Simulation summary

- BeInAlS4 (Pnma): a fit to the RPA's screening (on r2SCAN's bands) reciprocal screening length 1.28 Å⁻¹
- trivanadium pentoxide (Cc, no. 9): r2SCAN+U crystallographic density Dx 4.69 g/cm3, formation energy ΔEcp relative to the most competing phases -10 meV per atom; vs measured: V3O5 (P2/c): density 4.73 g/cm³
- YRu4B4 (P42/n, no. 86): DFT (PBE) formation energy from the elements -0.47 eV/atom
- RbW2OF5 (F222, no. 22): r2SCAN+rVV10 theoretical min. direct gap 1.28 eV